Calculated properties

formula  system  functional  shortest Al_ads–O_surf bond distance [Å]  shortest H-bond distance r(H···F), surface O-H donor [Å]  largest change in d(Al–F) from the free to the adsorbed molecule [Å]  largest change in d(Al–C) from the free to the adsorbed molecule [Å]
AlMe2F adsorbed on α-cristobalite SiO2(101) with 4.9 single silanols per nm²  coverage 0.61 per nm², intact  r²SCAN+rVV10  1.95  1.68  0.079  0.010